Computed values

Q: What does AM05 give for MoN (molybdenum mononitride) (P6<sub>3</sub>/mmc)?
A: The DOS within ~0.4 eV of E<sub>F</sub> is 0.450 states/eV per atom.